First-principles data

Task: estimate the r²SCAN+rVV10 result for Sn(BF₄)F (P2₁).
Answer: shear modulus 11 GPa and Young's modulus 28 GPa

Task: estimate the DFT-r2SCAN result for CaAg₂O₄ (I4₁/a).
Answer: shear modulus 49 GPa and Young's modulus 129 GPa

Q: What does DFT-r2SCAN give for GaAl15C4O16 (Pm)?
A: The bulk modulus is 137 GPa.

Q: What does DFT-r2SCAN give for Mg₂Pd₂In (P4/mbm)?
A: The volume is 17.9 Å³ per atom.

Q: What does DFT-r2SCAN give for TlPb₁₅Te₁₆ (Im3̄m)?
A: The net moment is 0.00 μB per atom.

Task: estimate the DFT-r2SCAN result for ReB4 (P63/mmc).
Answer: bulk modulus 323 GPa

Q: What does r²SCAN+U give for tetragonal WO₃ (P4/ncc)?
A: The net moment is 0.00 μB per atom.

Q: What does DFT-r2SCAN give for YWSbO₆ (P2/c)?
A: The shear modulus is 18 GPa and the Young's modulus is 49 GPa.

Task: estimate the r²SCAN+U result for AlTi₁₅O₃₂ (P4̄m2) (remark: the magnetic order is undecided).
Answer: largest atomic moment 0.16 μB, magnetisation 0.02 T, size of the spin polarisation at Fermi level 74 % and lead of parallel spins over the best other order 0.0 meV per magnetic atom

Q: What does DFT-HSE06 give for Ca8AuB5N10 (P4/mmm)?
A: The calculated band gap is 2.29 eV.

Task: estimate the DD-r²SCANH with spin-orbit coupling result for ZrSn₂S₆ (P3̄1m).
Answer: excess of the least direct gap over the band gap by DD-r2SCANH 0.23 eV

Q: What does DFT-r2SCAN give for the Ta₃Re₄Al(213) surface (I4/mmm)?
A: The work function is 4.26 eV.